First-principles data

| compound | symmetry | case | functional | D(E) averaged from about 0.2 eV below to about 0.2 eV above EF [states/eV per atom] | E_strained − E_unstrained [meV atom⁻¹] | applied uniaxial stress (σ > 0 for tension) [GPa] |
|---|---|---|---|---|---|---|
| Ir7Pt | Fmm2, No. 42 | -3% uniaxial strain along [001] | r²SCAN | 1.190 | 21.47 | -16.23 |